Computed values

Formula & Space group & Case & Functional & Remark & net reaction energy per atom removed [eV] \\
\hline
Ir(111) carrying one adatom & - & reaction Ir* + 2 Hacac(g) → Ir(acac)2(g) + H2(g) at the added Ir atom (originally bonded to 3 Ir), 1.59 nm² slab cell & rev-vdW-DF2//r2SCAN+rVV10 & not checked against measurements; its electronic state is in doubt & 0.76 \\
amorphous HfF4 & - & reaction Hf* + 4 F* + 4 HBr(g) → Hf vacancy + HfBr4(g) + 4 HF(g) at a top Hf atom (originally bonded to 6 F), 1.39 nm² cell & RPBE//r2SCAN+rVV10 & r2SCAN+rVV10 missed its lab check on which materials etch; one site of one small amorphous model & 1.64 \\
bulk crystalline LaF$_{3}$ & P-3c1 & etch reaction LaF3(s) + 3 HCl(g) → LaCl3(g) + 3 HF(g) & HSE06-D3(BJ)//r2SCAN+rVV10 & only r2SCAN+rVV10 has a lab check's verdict & 4.36 \\
alpha-AlF$_{3}$ (01-12) slab with one surplus AlF$_{3}$ formula unit on the surface & - & reaction Al* + 3 F* + NMe3(g) → AlF3(NMe3)(g) at the added Al atom (originally bonded to 5 F), 1.92 nm² slab cell & ωB97M-V//r2SCAN+rVV10 & not checked against measurements & 1.26 \\
(01-12) GaF$_{3}$ at the fivefold site & - & reaction Ga* + 3 F* + 2 Ga(NMe2)3(g) → Ga vacancy + 3 GaF(NMe2)2(g) at a top Ga atom (originally bonded to 5 F), 2.01 nm² slab cell & HSE06-D3(BJ)//r2SCAN+rVV10 & r2SCAN+rVV10 missed its lab check on which materials etch & 3.54 \\
bulk Cu & Fm-3m & etch reaction Cu(s) + 2 Hacac(g) → Cu(acac)2(g) + H2(g) & RPBE//r2SCAN+rVV10 & only r2SCAN+rVV10 has a lab check's verdict & 1.19 \\
MgCl$_{2}$ (10-14) surface & - & reaction Mg* + 2 Cl* + C2H6(g) → Mg vacancy + MgCl(C2H5)(g) + HCl(g) at a top Mg atom (originally bonded to 5 Cl), 1.56 nm² slab cell & rev-vdW-DF2//r2SCAN+rVV10 & r2SCAN+rVV10 missed its lab check on which materials etch & 5.30 \\
SrF$_{2}$ (111) surface & - & reaction Sr* + 2 F* + Hacac(g) → Sr vacancy + SrF(acac)(g) + HF(g) at a top Sr atom (originally bonded to 7 F), 1.29 nm² slab cell & RPBE//r2SCAN+rVV10 & r2SCAN+rVV10 missed its lab check on which materials etch & 4.69 \\
F-covered monoclinic HfO$_{2}$(-111), 18.3 F atoms/nm² & - & reaction Hf* + 4 F* + 3 SiBr4(g) → Hf vacancy + HfFBr3(g) + 3 SiFBr3(g) at a top Hf atom (originally bonded to already come out onto the surface, 6.3 Å from its site, and has 6 F), rebuilt surface structure, A$_{cell}$ = 1.31 nm² & ωB97M-V//r2SCAN+rVV10 & r2SCAN+rVV10 missed its lab check on which materials etch; the surface has many rebuilt forms, and lower ones may exist; the surface is metastable, as it has a lower form & 1.91 \\
bulk crystalline AgCl & Fm-3m & etch reaction AgCl(s) + Hacac(g) → Ag(acac)(g) + HCl(g) & ωB97M-V//r2SCAN+rVV10 & only r2SCAN+rVV10 has a lab check's verdict & 3.01 \\
fluorine-passivated α-Al$_{2}$O$_{3}$(0001) with 10.2 fluorine atoms per nm² & - & reaction Al* + 3 F* + pyridine(g) → Al vacancy + AlF3(py)(g) (py = pyridine) at a top Al atom (originally bonded to 3 F and 3 O), rebuilt surface structure, A$_{cell}$ = 1.37 nm² & r2SCAN+rVV10 & not checked against measurements; the starting site has a lower form; the surface has many rebuilt forms, and lower ones may exist & 2.72 \\
(100) ScF$_{3}$ at the fivefold site & - & reaction Sc* + 3 F* + HI(g) → Sc vacancy + ScF2I(g) + HF(g) at a top Sc atom (originally bonded to 5 F), 1.62 nm² slab cell & rev-vdW-DF2//r2SCAN+rVV10 & r2SCAN+rVV10 missed its lab check on which materials etch; the vacancy's form may be peculiar to r2SCAN+rVV10 & 5.29 \\
bulk crystalline NiCl$_{2}$ & R-3m & etch reaction NiCl2(s) + Htfac(g) → NiCl(tfac)(g) + HCl(g) (tfac = trifluoroacetylacetonate) & ωB97M-V//r2SCAN+rVV10 & only r2SCAN+rVV10 has a lab check's verdict & 2.33 \\
bulk crystalline ZrF$_{4}$ & C2/c & etch reaction ZrF4(s) + CH3CN(g) → ZrF4(CH3CN)(g) & HSE06-D3(BJ)//r2SCAN+rVV10 & only r2SCAN+rVV10 has a lab check's verdict & 1.53 \\
LiF (100) surface & - & reaction Li* + F* + H2(g) → Li vacancy + LiH(g) + HF(g) at a top Li atom (originally bonded to 5 F), 1.18 nm² slab cell & RPBE//r2SCAN+rVV10 & r2SCAN+rVV10 missed its lab check on which materials etch & 5.33 \\
ZrF$_{4}$ (β polymorph), (100) surface & - & reaction Zr* + 4 F* + 2 CH4(g) → Zr vacancy + ZrF2(CH3)2(g) + 2 HF(g) at a top Zr atom (originally bonded to 6 F), 1.54 nm² slab cell & HSE06-D3(BJ)//r2SCAN+rVV10 & r2SCAN+rVV10 missed its lab check on which materials etch & 7.72 \\
fluorinated β-Ga2O3(010), with 11.6 F per nm² & - & reaction Ga* + 3 F* + TMEDA(g) → Ga vacancy + GaF3(TMEDA)(g) (TMEDA = tetramethylethylenediamine) at a top Ga atom (originally bonded to 3 F and 2 O), 1.37 nm² cell & HSE06-D3(BJ)//r2SCAN+rVV10 & not checked against measurements; the surface is metastable, as it has a lower form & 2.25 \\
bulk InF3 & R-3c & etch reaction InF3(s) + 3 C2H6(g) → In(C2H5)3(g) + 3 HF(g) & ωB97M-V//r2SCAN+rVV10 & only r2SCAN+rVV10 has a lab check's verdict & 6.21 \\
amorphous-phase AlOF & - & reaction Al* + 3 F* + HCl(g) → Al vacancy + AlF2Cl(g) + HF(g) at a top Al atom (originally bonded to 4 F and 2 O), rebuilt surface structure, A$_{cell}$ = 1.39 nm² & RPBE//r2SCAN+rVV10 & r2SCAN+rVV10 missed its lab check on which materials etch; one site of one small amorphous model & 3.24 \\
am-HfO$_{2}$ with 6.7 F per nm² of surface & - & reaction Hf* + 4 F* + 3 Al(CH3)3(g) → Hf vacancy + HfF(CH3)3(g) + 3 AlF(CH3)2(g) at a top Hf atom (originally bonded to 5 F and 1 O), 1.19 nm² slab cell & HSE06-D3(BJ)//r2SCAN+rVV10 & r2SCAN+rVV10 missed its lab check on which materials etch; one patch of a glass that a learned potential made; the surface is metastable, as it has a lower form & 4.72 \\
clean MgO(100) slab & - & reaction Mg* + 2 HCl(g) + 2 NH3(g) → Mg vacancy holding 2 H + MgCl2(NH3)2(g) at a top Mg atom (originally bonded to 5 O), 1.41 nm² slab cell & ωB97M-V//r2SCAN+rVV10 & not checked against measurements & -1.28 \\
YF$_{3}$ (010) surface & - & reaction Y* + 3 F* + 2 Al(CH3)3(g) → Y vacancy + YF(CH3)2(g) + 2 AlF(CH3)2(g) at a top Y atom (originally bonded to 8 F), 1.66 nm² slab cell & HSE06-D3(BJ)//r2SCAN+rVV10 & r2SCAN+rVV10 missed its lab check on which materials etch & 7.17 \\
ZnF$_{2}$(110) + 1 ZnF$_{2}$ unit & - & reaction Zn* + 2 F* + 2 HCl(g) → ZnCl2(g) + 2 HF(g) at the added Zn atom (originally bonded to 5 F), 1.65 nm² slab cell & HSE06-D3(BJ)//r2SCAN+rVV10 & r2SCAN+rVV10 missed its lab check on which materials etch & 0.70 \\
CoCl$_{2}$ (10-14) surface & - & reaction Co* + 2 Cl* + 2 H(Me2amd)(g) → Co vacancy + Co(Me2amd)2(g) + 2 HCl(g) (Me2amd = N,N'-dimethylacetamidinate) at a top Co atom (originally bonded to 5 Cl), 1.49 nm² slab cell & RPBE//r2SCAN+rVV10 & r2SCAN+rVV10 missed its lab check on which materials etch; another spin state is close in energy; its electronic state is in doubt & 1.56 \\
bulk LaCl3 & P63/m & etch reaction LaCl3(s) + 2 NH3(g) → LaCl3(NH3)2(g) & rev-vdW-DF2//r2SCAN+rVV10 & only r2SCAN+rVV10 has a lab check's verdict & 1.02 \\
bulk crystalline BaF$_{2}$ & Fm-3m & etch reaction BaF2(s) + 2 PEt3(g) → BaF2(PEt3)2(g) & r2SCAN+rVV10 & - & 2.74 \\
bulk Co & P63/mmc & etch reaction Co(s) + 4 CO(g) → Co(CO)4(g) & rev-vdW-DF2//r2SCAN+rVV10 & only r2SCAN+rVV10 has a lab check's verdict & -2.30 \\
bulk crystalline MgF$_{2}$ & P42/mnm & etch reaction MgF2(s) + Hacac(g) → MgF(acac)(g) + HF(g) & r2SCAN+rVV10 & - & 3.50 \\
Rh(111) carrying one adatom & - & reaction Rh* + 2 HCl(g) + CO(g) → RhCl2(CO)(g) + H2(g) at the added Rh atom (originally bonded to 3 Rh), 1.55 nm² slab cell & r2SCAN+rVV10 & not checked against measurements; r2SCAN+rVV10's magnetism here may be an artefact & -0.78 \\
unmodified (10-10) surface of B4-type (wurtzite) ZnO & - & reaction Zn* + 2 HCl(g) + CH3CN(g) → Zn vacancy holding 2 H + ZnCl2(CH3CN)(g) at a top Zn atom (originally bonded to 3 O), 1.34 nm² slab cell & RPBE//r2SCAN+rVV10 & not checked against measurements & -1.96 \\
rutile SnO$_{2}$(110) fluorinated to a coverage of 9.3 F atoms/nm² & - & reaction Sn* + 4 F* + 3 Sn(acac)2(g) → Sn vacancy + SnF(acac)3(g) + 3 SnF(acac)(g) at a top Sn atom (originally bonded to 5 O and 1 F), 1.29 nm² slab cell & HSE06-D3(BJ)//r2SCAN+rVV10 & r2SCAN+rVV10 missed its lab check on which materials etch; sensitive to the slab's thickness & 4.86 \\
bulk crystalline SnF$_{4}$ & I4/mmm & etch reaction SnF4(s) + 3 Hacac(g) → SnF(acac)3(g) + 3 HF(g) & r2SCAN+rVV10 & - & 1.77 \\